First-principles data

DFT (PBEsol) gives Zr$_{2}$Ta$_{2}$SiGe (Imma) a K$_{0}$ of 166 GPa.